Compound, Case, Functional, Remark, Result
gaseous WOF⁺, "triplet, cation of: fluorooxotungsten", ωB97X-D3(BJ), -, harmonic wavenumber (mode 1 of 3 in ascending order) 235 cm-1; harmonic wavenumber (mode 2 of 3 in ascending order) 759 cm-1; harmonic wavenumber (mode 3 of 3 in ascending order) 1157 cm-1
hydroxylated α-Al₂O₃ (0001) facet with bridge-bonded OH at a surface concentration of 15.3/nm², "Zr atom (bonded to 4 Br, and to 3 O of the surface) of intact adsorbed ZrBr4, coverage 0.73 × 10¹⁴ cm⁻²", PBEsol ΔSCF on r²SCAN+rVV10 geometries, not checked against measurements; less sure for a transition metal in a compound, core-level Zr 3d5/2 binding-energy shift (relative to Zr bonded to 4 Br in gaseous ZrBr4) -2.48 eV
solution-phase reaction HF + Ga(OH)₂(NH₂)(H₂O) → NH₃ + GaF(OH)₂(H₂O) (solvent: water), "1 M undissociated species in pure water, implicit solvent only", DLPNO-CCSD(T)/CBS//B3LYP-D4 plus ωB97M-V/SMD solvation, checked against only a few measurements; the continuum hydrates HF too weakly, Gibbs energy of reaction at 25 °C 2.6 kJ/mol
gaseous LaCl3(AsH3)⁻, "doublet, anion of: (arsine)trichlorolanthanum", ωB97X-D3(BJ), -, Hirshfeld charge on the La atom 0.25 e; least positive Hirshfeld charge on one Cl atom -0.43 e; most positive Hirshfeld charge on one Cl atom -0.41 e; Hirshfeld charge on the arsine ligand 0.00 e; Hirshfeld spin population on the La atom 0.80; Hirshfeld spin population on each Cl atom 0.01